Computed values

| Formula | Case | Theory | Remark | EB(Ru 3d5/2) (EF = 0, calibrated to one experimental line) [eV] | Binding energy offset of the ruthenium 3d5/2 photoemission peak from the substrate's own peak [eV] |
|---|---|---|---|---|---|
| pristine Ru(0001) | surface Ru atom (bonded to H and 9 Ru, and to C of the adsorbate; 0.1 Å above the adsorbate-free surface's top heavy atom; one of 2 alike) beside the adsorbed product of the step Ru(EtCp)2 → C14H17Ru* + H* (Ru(EtCp)2 dissociates at a C-H bond of an ethyl's CH3), surface coverage 0.99 nm⁻² | PBEsol ΔSCF on r2SCAN+rVV10 geometries | its lab check passed, but had no case like this; the product may have lower forms | 279.81 | -0.18 |